Crystal, Symmetry, Method, Ratio of the largest to the smallest principal resistivity, Smallest principal value of the phonon-limited resistivity tensor at 300 K [μΩ cm], Electrical resistivity of a square nanowire 8 nm wide at 300 K [μΩ cm]
titanium aluminum silicide (Ti2AlSi3), Amm2, DFT-PBEsol, 2.56, 13.09, 29.4